Within r2SCAN on HSE06 geometries, Cu replacing Zn in wurtzite ZnO (charge 0, spin 1/2, about Cs symmetry, nucleus: Zn with 4 O at 1.97 Å, 3.23 Å from the atom with the most spin) (remark: its structure isn't quite that of the measured centre; the isotropic part lacks core polarization) is found to have an isotropic ⁶⁷Zn hyperfine coupling a of -0.01 MHz and an axial ⁶⁷Zn hyperfine coupling b (A∥ = a + 2b) of 0.59 MHz.